First-principles data

Calculations on orthorhombic CoFe intermetallic (Cmmm) (+3% uniaxial strain along [100]) with WC yield a net magnetization of 2.16 μ_B/atom. In experiments on unstrained CoFe (Pm-3m), the saturation moment per atom is 2.5 μB (0 K). Calculations on rutile O2Ti (at 12 GPa) with PBE0 yield a calculated lowest direct bandgap of 4.149 eV. Experiment gives O2Ti (rutile, P42/mnm) at ambient pressure a smallest direct gap of 3.2 eV. Calculations on rhombohedral CN2Sr (R-3m) (on the lattice of CaCN2) with DFT (PBEsol) yield a lowest optical phonon frequency at Γ (imaginary shown as negative) of 280.2 1/cm. With DFT (r2SCAN), we obtain for orthorhombic AsInMn2O6 (Cmcm) a net magnetization of 0.00 μ_B/atom. Calculations on hexagonal lutetium gallium scandium oxide Lu2GaScO6 (P-6m2) (+4.5% uniaxial strain along [1-100], other dimensions held) with vdW-DF2 yield a CBM effective mass of 0.91 m₀. Calculations on orthorhombic sodium lanthanum zirconium oxide NaLaZr2O6 (Imm2) with DFT (r2SCAN) yield a calculated Eg of 4.28 eV. Calculations on a 2D form of MoSeTe (+3% biaxial strain in its plane) with RPBE yield a vacuum work function of 4.72 eV. Calculations on SiGe (P63/mmc) with PET-OMat-S (machine-learned potential) (remark: doubtful: it relaxed to a cell whose proportions differ from the given one's by over 8%) yield a V/N of 18.4 Å^3/atom. Calculations on monoclinic C3GePb3Sn (Pm) with DFT (PBE) yield an electronic density of states near the Fermi level (within about 0.2 eV) of 0.183 states/eV per atom. With MACE-MPA-0 (machine-learned potential), we obtain for rhombohedral S4SeTeZn6 (R3) a V/N of 22.3 Å^3/atom. Calculations on tetragonal tantalum niobium nitride TaNbN (P4/nmm) (+1% biaxial strain in the (110) plane) with DFT (PBEsol) yield an electronic density of states near the Fermi level (within about 0.2 eV) of 0.579 states/eV per atom, a strain energy per atom of 3.853 meV per atom and an avg. in-plane stress (+ = tension) of 4.745 GPa. Calculations on hexagonal magnesium selenide MgSe2 (P63/mmc) with DFT (r2SCAN) yield a volumetric mass density of 4.083 g cm⁻³, an average nearest-neighbor distance of 2.495 angstrom, a unit-cell parameter a of 4.167 angstrom, a lattice parameter c of 9.858 angstrom and a mean first-shell distance at the Se site of 2.382 angstrom. Calculations on monoclinic vanadium cobalt nickel silicide V3Co4NiSi4 (Pm) (-1.6% biaxial strain in the (001) plane) with DFT (PBE) yield an electronic density of states near the Fermi level (within about 0.4 eV) of 0.929 states/eV per atom, a spin polarization P close to the Fermi level of 4.19 %, a maximum site-projected spin moment of 0.691 μ_B, a strain energy per atom of 5.940 meV per atom and an avg. in-plane stress (+ = tension) of -5.116 GPa. With DFT (PBEsol), we obtain for a 2D form of zinc chloride ZnCl2 a calculated Eg of 4.63 eV. With DFT (PBEsol), we obtain for rhombohedral ordered Sn0.2Si0.8C (R3m) (+1.5% biaxial strain in the (10-10) plane, other dimensions held) a CBM effective mass of 0.37 m₀. With DFT (LDA), we obtain for rhombohedral lithium scandium fluoride LiScF4 (R-3m) a hole effective mass mh* harmonically averaged over directions of 2.305 m₀. With PET-OMat-S (machine-learned potential), we obtain for B5Sb3As2 (Imm2) a Debye temperature from elastic constants of 512.3 K. Calculations on a 2D form of lead oxide PbO with DFT (PBEsol) yield an EA of 2.08 eV. With SevenNet-l3i5+D3(BJ) (machine-learned potential), we obtain for tetragonal scandium lutetium indium oxide ScLuIn2O6 (I-42m) a lowest optical phonon frequency at Γ (imaginary shown as negative) of -322.4 1/cm. With AM05, we obtain for rhombohedral ordered CdSe0.5Te0.5 (R3m) a lowest optical phonon frequency at Γ (imaginary shown as negative) of 32.33 1/cm. With PBE0@PBE, we obtain for monoclinic Se7Sn3TeZn5 (Pm) a calculated lowest direct bandgap of 2.719 eV. With GW (G₀W₀@PBE), we obtain for tetragonal yttrium gallium aluminum nitride YGaAl2N4 (P-42m) a calculated Eg of 2.94 eV. With DFT (r2SCAN), we obtain for monoclinic Ge2HfO8Zr (P2) a volumetric mass density of 6.999 g cm⁻³, an average nearest-neighbor distance of 1.914 angstrom, a unit-cell parameter a of 4.648 angstrom, a b of 5.512 angstrom, a lattice parameter c of 5.028 angstrom and a β (conventional cell) of 90.58 °. With DFT (r2SCAN), we obtain for hexagonal MoReS2Te2 (P-6m2) (at 6 GPa) an electronic density of states near the Fermi level (within about 0.2 eV) of 0.429 states/eV per atom.